First-principles data

Within r2SCAN meta-GGA, Ba2PdPt3Zn4 in P-4m2 is found to have a spectral width of the indefinite-permittivity range of 0.00 eV and an interband ε_2 averaged over 800–2500 nm of 35.
Within r2SCAN meta-GGA, CuLaPd4Sb2 in R-3m, #166 is found to have a spectral width of the indefinite-permittivity range of 0.00 eV and an interband ε_2 averaged over 800–2500 nm of 34.
AlPtSe4 in P2/m, #10 was studied in r²SCAN+rVV10, where its spectral width of the indefinite-permittivity range equals 0.70 eV and its interband ε_2 averaged over 800–2500 nm equals 7.0.
Within r2SCAN meta-GGA, Ir3La2Ru in P6_3/mmc, #194 is found to have a spectral width of the indefinite-permittivity range of 0.00 eV and an interband ε_2 averaged over 800–2500 nm of 54.
Within r2SCAN meta-GGA, GeIr4Sn3Sr2 in P-4m2, #115 is found to have a spectral width of the indefinite-permittivity range of 0.00 eV and an interband ε_2 averaged over 800–2500 nm of 39.
Al5La6Mg in Cmmm, #65 was studied in r2SCAN meta-GGA, where its spectral width of the indefinite-permittivity range equals 0.00 eV and its interband ε_2 averaged over 800–2500 nm equals 33.
AlBaZn in Cmcm, #63 was studied in r²SCAN+rVV10, where its spectral width of the indefinite-permittivity range equals 0.00 eV and its interband ε_2 averaged over 800–2500 nm equals 21.
Within r2SCAN meta-GGA, Ga4MgPt2Sr in Amm2, #38 is found to have a spectral width of the indefinite-permittivity range of 0.00 eV and an interband ε_2 averaged over 800–2500 nm of 40.
Ca2GePt6 in C2/m, #12 was studied in r2SCAN meta-GGA, where its spectral width of the indefinite-permittivity range equals 0.00 eV and its interband ε_2 averaged over 800–2500 nm equals 44.
MgPdGa2 in Cmcm was studied in r2SCAN meta-GGA, where its spectral width of the indefinite-permittivity range equals 0.00 eV and its interband ε_2 averaged over 800–2500 nm equals 38.
Within r2SCAN meta-GGA, Ga2PdSr2Zn in Ibam, #72 is found to have a spectral width of the indefinite-permittivity range of 0.00 eV and an interband ε_2 averaged over 800–2500 nm of 28.
Ba2AgAu6Bi in C2/m was studied in r2SCAN meta-GGA, where its spectral width of the indefinite-permittivity range equals 0.00 eV and its interband ε_2 averaged over 800–2500 nm equals 29.
Within r2SCAN meta-GGA, BaMgCu in P-62m is found to have a spectral width of the indefinite-permittivity range of 0.00 eV and an interband ε_2 averaged over 800–2500 nm of 36.
Within r2SCAN meta-GGA, AuGa10La2 in I4/mmm, #139 is found to have a spectral width of the indefinite-permittivity range of 0.00 eV and an interband ε_2 averaged over 800–2500 nm of 44.
Within r2SCAN meta-GGA, IrOSbY in P4/nmm, #129 is found to have a spectral width of the indefinite-permittivity range of 0.43 eV and an interband ε_2 averaged over 800–2500 nm of 5.0.
Within r2SCAN meta-GGA, Ir5Zr in Cmmm, #65 is found to have a spectral width of the indefinite-permittivity range of 0.00 eV and an interband ε_2 averaged over 800–2500 nm of 61.